Simulation summary

4H-SiC (P63mc), C on Si's site next to N on C's site, 4H polytype, charge 0, spin 1/2, on the hexagonal site of C and the quasi-cubic site of Si, about Cs symmetry, nucleus: Si with 4 C at 1.87 to 1.90 Å, 2.66 Å from the atom with the most spin, mean of 2 alike; HSE06 hybrid DFT (remark: the isotropic part lacks core polarization); isotropic HFCC of ²⁹Si -69.0 MHz; b(²⁹Si) (A∥ = a + 2b) -3.76 MHz